Computed values

crystal	symmetry	case	functional	remark	result
Pb5S3Te2	R-3m	(010) surface, 4.3 Å film	PBEsol	-	E_surf 0.2 J/m2
HfTi2C2N	P3m1, #156	-	rev-vdW-DF2	doubtful: it includes the strain energy of another functional's geometry	ΔHf -1.4 eV per atom